Calculated properties

Crystal; Case; Method; Remark; gas-phase electronic energy term in the Gibbs free energy barrier ΔG‡ at 25 °C [kJ mol⁻¹]; Continuum solvation correction ΔΔG_solv to the free-energy barrier at 25 °C [kJ mol⁻¹]; ZPE contribution to ΔG‡ at 25 °C [kJ mol⁻¹]; Finite-temperature enthalpy correction to the Gibbs free energy barrier (without ZPVE) at 25 °C [kJ mol⁻¹]; −TΔ‡S (25 °C) [kJ mol⁻¹]
Si–O bond cleavage by aqueous OH⁻ in the low-k organosilicate cluster model Si(CH3)F2-OSiH3; plus 3 explicit H2O, etchant conc. 1 M, proceeding associatively; ωB97M-V/SMD//B3LYP-D4; this method missed its lab check; 32.3; 20.5; -3.4; -2.9; 4.6